Computed values

When tetragonal BiYO4 [No. 141] is calculated with r2SCAN-L, the calculated lowest direct band-gap energy E_dir is 1.140 eV. We ran HSE06@PBE on KH2PO3Se [Cm] (+3.6% shear strain between [100] and [010]) and found that its calculated lowest direct band-gap energy E_dir is 5.139 eV. We ran HSE06+D3 on monoclinic ordered BCl0.5Br2.5 [No. 6] (at p = 2 GPa) and found that its calculated lowest direct band-gap energy E_dir is 5.072 eV. We ran r2SCAN+D4 on orthorhombic C2Cl4N3P [No. 63] (at p = 1 GPa) and found that its calculated lowest direct band-gap energy E_dir is 3.889 eV. When monoclinic C8H18N4O6 [No. 14] (at p = 0.5 GPa) is calculated with HSE06+D3(BJ), the calculated lowest direct band-gap energy E_dir is 5.252 eV. When trigonal GeP4S7 [No. 164] is calculated with HSE06, the calculated lowest direct band-gap energy E_dir is 0.534 eV. When orthorhombic ZnInCsSe2 [No. 67] is calculated with r2SCAN+D4, the calculated lowest direct band-gap energy E_dir is 0.433 eV. When monoclinic Sn2ZrS4Se2 [No. 8] (uniaxial strain ∥ [010]: +2.4%, transverse dimensions constant) is calculated with CAM-B3LYP, the calculated lowest direct band-gap energy E_dir is 4.328 eV. When monoclinic CH7P7O4 [No. 7] (under biaxial strain of -1% in the (100) plane) is calculated with HSE06+D3, the calculated lowest direct band-gap energy E_dir is 2.354 eV, the E(ε) − E(0) is 0.397 meV per atom and the mean in-plane stress σ∥ (positive = tensile) is -0.284 GPa. When triclinic C20H10N2 [No. 2] is calculated with r2SCAN+D3(BJ), the calculated lowest direct band-gap energy E_dir is 1.005 eV. We ran optB88-vdW on rhombohedral Y2MgSiO6 [No. 148] and found that its calculated lowest direct band-gap energy E_dir is 5.280 eV. As measured, CuBiS2 (Pnma) has a band gap of 1.65 eV (approximate value). When CuBiS2 [R-3m] is calculated with HSE06, the calculated lowest direct band-gap energy E_dir is 1.583 eV.